Computed values

Q: What does r²SCAN give for a Zr-for-Y substitution (Zr_Y) (next to 2 C and 1 N) in Y8C3NSe4 (#166) (3.12% Zr-doped)?
A: The N(E) within ~0.4 eV of E_F is 0.194 states/eV per atom.